Calculated properties

crystal	symmetry	system	functional	remark	result
indium gallium phosphide In4GaP5	Cm, no. 8	-	DFT-LDA	-	a-axis length 13.47 Å; unit-cell edge length b 4.058 Å; length of lattice vector c 9.955 Å; D_calc 4.793 g/cc; mean nearest-neighbor separation 2.451 Å; conventional-cell β 119.4 deg
GeTiO4	F-43m, no. 216	-	PBE+U	-	calculated E_g^dir 4.356 eV
sodium lutetium oxide NaLuO2	I4_1/amd, no. 141	-	DFT (PBE)	doubtful	length of lattice vector c 10.05 Å
B-Gd2O3	-	(001) in-plane biaxial strain of -1.2%	rigid-ion Morse (force field)	-	strain energy 2.609 meV per atom; average in-plane normal stress (+ tensile, − compressive) -2.442 GPa
magnesium zinc oxide MgZnO2	R-3m, no. 166	-	MACE-MPA-0 (machine-learned potential)	without LO-TO splitting	highest optical phonon frequency at Γ 512 cm^-1
Ga5NAs4	R3m	-	LAK	-	near-Fermi-level density of states (DOS, window half-width ≈ 0.2 eV) 0.058 states/eV per atom
Ti-Mo-Al compound TiMoAl4	P2/c, no. 13	-	BLYP	-	calculated band gap 0.00 eV
AlGaNP	P3m1, no. 156	1.5 GPa	DFT (PBEsol)	without LO-TO splitting	highest optical phonon frequency at Γ 692 cm^-1
I-AuBr	-	[001], [100] shear strain component = +3.6%	PET-MAD-S 1.6+D3(BJ) (machine-learned potential)	-	strain energy 0.144 meV per atom; shear stress 0.039 GPa
In2ScBN4	P3m1, no. 156	-	HSE06 hybrid DFT	-	calculated band gap 1.66 eV
barium strontium nickel fluoride Ba2Sr2Ni3F14	P-62m, no. 189	-	PBE+U	-	magnetic moment 0.10 μB/atom
tin platinum sulfide SnPt2S6	P-3m1, no. 164	-	PET-OMat-S+D3(BJ) (machine-learned potential)	-	mean atomic volume 19.0 Å³ per atom
rhombohedral TiBaO3	R3m, no. 160	-	revPBE	doubtful	hole effective mass m_h* harmonically averaged over directions 1.186 m0
zirconium titanium nitride Zr2TiN3	C2/m, no. 12	-	DFT (PBEsol)	-	near-Fermi-level density of states (DOS, window half-width ≈ 0.4 eV) 0.346 states/eV per atom; energy per atom referenced to the P21/m atomic arrangement -4.484 meV per atom
tantalum niobium molybdenum selenide TaNbMo2Se8	-	isolated sheet	DFT (PBE)	-	near-Fermi-level density of states (DOS, window half-width ≈ 0.2 eV) 0.602 states/eV per atom
W2Se3S	-	isolated sheet, both in-plane lattice constants changed by +2%	WC	-	EA 4.01 eV